diamond (C), boron–germanium complex (B_C–Ge_C), charge 0, spin 1/2, about C3v symmetry, nucleus: C with 3 C at 1.51 to 1.52 Å and 1 Ge at 1.78 Å, 2.97 Å from the atom with the most spin, mean of 3 alike by r2SCAN on HSE06 geometries (remark: in a test radical the isotropic part was over 25% off the all-electron value) => isotropic HFCC for ¹³C 5.48 MHz, ¹³C anisotropic hyperfine parameter b (A∥ = a + 2b) 4.09 MHz
4H-CSi, carbon–magnesium complex (C_Si–Mg_Si), 4H polytype, charge +1, spin 3/2, on the hexagonal site of Si and the quasi-cubic site of Si, about Cs symmetry, nucleus: C with 3 Si at 1.85 to 1.86 Å and 1 Mg at 2.13 Å, 3.15 Å from the atom with the most spin, mean of 2 alike by r2SCAN on HSE06 geometries (remark: in a test radical the isotropic part was over 25% off the all-electron value) => isotropic HFCC for ¹³C 20.9 MHz, ¹³C anisotropic hyperfine parameter b (A∥ = a + 2b) 12.7 MHz